Relaxed structures from a DFT study of the etch step (*Ge)(*GeBr)(*Si)SiBr → (*Ge)(*Si)SiBr2 + *Ge (Br moving from its neighbour; once the site has reacted with 1 Br2) on bare Si0.5Ge0.5(100), with buckled dimers (p(2×2))

They can include metastable forms, forms that only their symmetry keeps from distorting, and reference structures, such as a clean host or a free molecule. Many lattices were held, and may come from another functional. Learned potentials proposed many of the starting structures, and made any amorphous part.

A slab (2 Br, 28 Ge, 16 H and 28 Si atoms), relaxed in r2SCAN+rVV10 with the first 32 atoms held:
74
Lattice="11.0667 0 0 0 11.0667 0 0 0 25" pbc="T T F"
H 3.598 0.842 6.015
H 9.121 0.841 6.005
H 4.704 1.916 6.021
H 10.257 1.954 6.036
H 0.807 3.582 6.037
H 6.372 3.599 6.016
H 1.93 4.685 6.029
H 7.483 4.721 6.046
H 9.133 6.326 6.044
H 3.584 6.371 6
H 4.724 7.489 6.036
H 10.237 7.505 6.044
H 0.831 9.102 6.049
H 6.342 9.119 6.042
H 1.928 10.234 6.016
H 7.467 10.225 6.018
Ge 2.767 0 6.959
Ge 8.3 0 6.959
Si 0 2.767 6.959
Ge 5.533 2.767 6.959
Ge 2.767 5.533 6.959
Si 8.3 5.533 6.959
Si 0 8.3 6.959
Si 5.533 8.3 6.959
Si 1.383 1.383 8.343
Ge 6.917 1.383 8.343
Si 4.15 4.15 8.343
Ge 9.683 4.15 8.343
Si 1.383 6.917 8.343
Si 6.917 6.917 8.343
Ge 4.15 9.683 8.343
Ge 9.683 9.683 8.343
Si 2.707 2.828 9.676
Si 0.053 5.515 9.702
Ge 5.547 5.516 9.728
Ge 2.767 8.261 9.746
Si 8.244 8.314 9.685
Si 5.534 11.065 9.727
Ge 0.009 0.036 9.765
Ge 8.349 2.723 9.79
Ge 4.09 1.41 11.003
Ge 9.652 6.906 10.969
Si 6.957 4.143 11.071
Si 1.414 9.691 11.06
Si 9.738 1.389 11.24
Si 1.354 4.138 11.153
Ge 4.172 6.89 11.23
Ge 6.891 9.676 11.176
Ge 5.547 2.774 12.425
Si 8.316 5.517 12.359
Ge 0.016 8.289 12.365
Si 2.765 11.047 12.391
Ge 8.332 0.004 12.637
Si 0.035 2.762 12.599
Ge 2.726 5.494 12.646
Si 5.521 8.309 12.639
Si 6.964 6.825 13.816
Si 1.51 1.367 13.878
Ge 9.588 4.174 13.902
Si 9.752 9.607 13.911
Si 4.033 9.699 13.886
Ge 1.377 7.063 13.986
Ge 6.961 1.497 14.051
Ge 4.081 3.995 14.065
Si 0.754 10.378 14.64
Si 4.838 0.662 14.671
Si 6.218 4.781 14.697
Si 10.609 5.993 15.096
Ge 8.839 7.704 15.074
Ge 2.395 8.797 15.519
Ge 3.141 2.202 15.553
Ge 7.919 3.253 15.58
Br 0.005 5.438 17.209
Br 8.136 8.33 17.214

A slab (2 Br, 28 Ge, 16 H and 28 Si atoms), relaxed in r2SCAN+rVV10 with the first 32 atoms held:
74
Lattice="11.0667 0 0 0 11.0667 0 0 0 25" pbc="T T F"
H 3.598 0.842 6.015
H 9.121 0.841 6.005
H 4.704 1.916 6.021
H 10.257 1.954 6.036
H 0.807 3.582 6.037
H 6.372 3.599 6.016
H 1.93 4.685 6.029
H 7.483 4.721 6.046
H 9.133 6.326 6.044
H 3.584 6.371 6
H 4.724 7.489 6.036
H 10.237 7.505 6.044
H 0.831 9.102 6.049
H 6.342 9.119 6.042
H 1.928 10.234 6.016
H 7.467 10.225 6.018
Ge 2.767 0 6.959
Ge 8.3 0 6.959
Si 0 2.767 6.959
Ge 5.533 2.767 6.959
Ge 2.767 5.533 6.959
Si 8.3 5.533 6.959
Si 0 8.3 6.959
Si 5.533 8.3 6.959
Si 1.383 1.383 8.343
Ge 6.917 1.383 8.343
Si 4.15 4.15 8.343
Ge 9.683 4.15 8.343
Si 1.383 6.917 8.343
Si 6.917 6.917 8.343
Ge 4.15 9.683 8.343
Ge 9.683 9.683 8.343
Si 5.537 0.002 9.726
Si 2.712 2.828 9.678
Si 0.052 5.516 9.7
Ge 5.55 5.517 9.722
Ge 2.758 8.26 9.746
Si 8.242 8.322 9.688
Ge 0.008 0.022 9.776
Ge 8.353 2.719 9.786
Ge 4.08 1.392 11.005
Ge 9.648 6.902 10.966
Si 1.355 4.144 11.145
Si 6.943 4.125 11.062
Si 1.404 9.665 11.088
Si 9.739 1.392 11.237
Ge 4.182 6.907 11.214
Ge 6.896 9.694 11.18
Si 8.28 5.53 12.339
Ge 5.533 2.774 12.43
Ge 10.997 8.301 12.418
Si 2.74 11.055 12.388
Si 0.068 2.741 12.584
Ge 2.741 5.506 12.622
Si 5.499 8.349 12.628
Ge 8.327 0.032 12.652
Si 6.928 6.851 13.785
Si 1.496 1.314 13.861
Ge 9.61 4.159 13.854
Si 9.778 9.69 13.938
Si 4.041 9.762 13.885
Ge 1.536 7.149 14.018
Ge 6.976 1.54 14.072
Ge 4.061 4.011 14.065
Si 10.57 6.171 14.631
Si 4.831 0.733 14.658
Si 6.19 4.821 14.688
Ge 8.787 7.786 15.014
Si 0.553 10.6 15.077
Ge 3.096 2.22 15.529
Ge 7.927 3.323 15.588
Ge 2.396 8.927 15.562
Br 10.877 0.333 17.054
Br 8.273 7.998 17.281

A slab (2 Br, 28 Ge, 16 H and 28 Si atoms), relaxed in r2SCAN+rVV10 with the first 32 atoms held:
74
Lattice="11.0667 0 0 0 11.0667 0 0 0 25" pbc="T T F"
H 3.598 0.842 6.015
H 9.121 0.841 6.005
H 4.704 1.916 6.021
H 10.257 1.954 6.036
H 0.807 3.582 6.037
H 6.372 3.599 6.016
H 1.93 4.685 6.029
H 7.483 4.721 6.046
H 9.133 6.326 6.044
H 3.584 6.371 6
H 4.724 7.489 6.036
H 10.237 7.505 6.044
H 0.831 9.102 6.049
H 6.342 9.119 6.042
H 1.928 10.234 6.016
H 7.467 10.225 6.018
Ge 2.767 0 6.959
Ge 8.3 0 6.959
Si 0 2.767 6.959
Ge 5.533 2.767 6.959
Ge 2.767 5.533 6.959
Si 8.3 5.533 6.959
Si 0 8.3 6.959
Si 5.533 8.3 6.959
Si 1.383 1.383 8.343
Ge 6.917 1.383 8.343
Si 4.15 4.15 8.343
Ge 9.683 4.15 8.343
Si 1.383 6.917 8.343
Si 6.917 6.917 8.343
Ge 4.15 9.683 8.343
Ge 9.683 9.683 8.343
Si 2.713 2.82 9.672
Si 0.045 5.525 9.705
Ge 5.535 5.531 9.727
Ge 2.77 8.259 9.75
Si 8.243 8.315 9.687
Si 5.538 11.056 9.718
Ge 0.011 0.032 9.773
Ge 8.344 2.728 9.79
Ge 4.097 1.391 10.988
Ge 9.646 6.912 10.987
Si 1.361 4.147 11.134
Si 6.947 4.156 11.053
Si 1.424 9.685 11.07
Si 9.728 1.39 11.242
Ge 6.886 9.675 11.174
Ge 4.176 6.907 11.253
Ge 5.505 2.805 12.368
Si 8.242 5.57 12.363
Ge 11.053 8.326 12.402
Si 2.768 11.054 12.395
Si 0.058 2.757 12.57
Ge 2.725 5.481 12.646
Ge 8.354 11.038 12.638
Si 5.544 8.315 12.671
Ge 9.66 4.242 13.84
Si 1.504 1.361 13.872
Ge 6.861 1.43 13.946
Si 7.037 6.907 13.885
Si 4.027 9.697 13.899
Ge 4.14 4.001 14.003
Ge 1.422 7.062 14.03
Si 9.667 9.536 13.999
Si 0.66 10.393 14.632
Si 4.737 0.686 14.686
Si 10.346 6.352 14.711
Ge 7.723 3.41 15.117
Si 5.974 5.153 15.063
Ge 8.635 7.888 15.521
Ge 2.362 8.847 15.532
Ge 3.103 2.283 15.554
Br 5.491 5.749 17.163
Br 8.342 2.862 17.3

A slab (2 Br, 28 Ge, 16 H and 28 Si atoms), relaxed in r2SCAN+rVV10 with the first 32 atoms held:
74
Lattice="11.0667 0 0 0 11.0667 0 0 0 25" pbc="T T F"
H 3.598 0.842 6.015
H 9.121 0.841 6.006
H 4.704 1.916 6.021
H 10.257 1.954 6.036
H 0.807 3.582 6.037
H 6.372 3.599 6.017
H 1.93 4.685 6.029
H 7.483 4.721 6.046
H 9.133 6.326 6.044
H 3.584 6.371 6
H 4.724 7.488 6.036
H 10.237 7.505 6.044
H 0.831 9.102 6.049
H 6.342 9.119 6.042
H 1.928 10.234 6.017
H 7.467 10.225 6.018
Ge 2.767 0 6.959
Ge 8.3 0 6.959
Si 0 2.767 6.959
Ge 5.533 2.767 6.959
Ge 2.767 5.533 6.959
Si 8.3 5.533 6.959
Si 0 8.3 6.959
Si 5.533 8.3 6.959
Si 1.383 1.383 8.343
Ge 6.917 1.383 8.343
Si 4.15 4.15 8.343
Ge 9.683 4.15 8.343
Si 1.383 6.917 8.343
Si 6.917 6.917 8.343
Ge 4.15 9.683 8.343
Ge 9.683 9.683 8.343
Si 2.731 2.822 9.652
Si 0.037 5.536 9.696
Si 8.246 8.301 9.668
Si 5.53 11.062 9.708
Ge 11.047 0.059 9.792
Ge 8.339 2.73 9.793
Ge 5.545 5.513 9.776
Ge 2.763 8.266 9.755
Ge 4.081 1.382 10.993
Ge 9.646 6.925 10.997
Si 1.404 4.181 11.073
Ge 6.844 9.623 11.111
Si 1.399 9.697 11.058
Si 6.974 4.109 11.168
Si 9.68 1.43 11.305
Ge 4.165 6.917 11.257
Si 8.295 5.611 12.447
Ge 11.052 8.335 12.415
Si 2.733 11.059 12.386
Ge 5.441 2.731 12.505
Si 0.125 2.851 12.51
Ge 2.712 5.497 12.646
Ge 8.251 10.953 12.588
Si 5.526 8.325 12.671
Ge 8.239 2.849 13.248
Si 1.488 1.423 13.834
Si 7.026 6.949 13.927
Si 3.978 9.705 13.884
Ge 9.923 4.415 13.957
Ge 1.453 7.126 14.045
Si 9.615 9.55 13.973
Ge 4.079 4.03 14.073
Ge 6.791 1.192 14.189
Si 0.587 10.471 14.541
Si 4.577 0.687 14.717
Si 10.386 6.531 14.81
Si 5.651 5.487 15.182
Ge 2.277 8.975 15.508
Ge 2.995 2.324 15.613
Ge 8.582 7.99 15.585
Br 6.964 4.225 16.504
Br 4.516 6.773 16.631
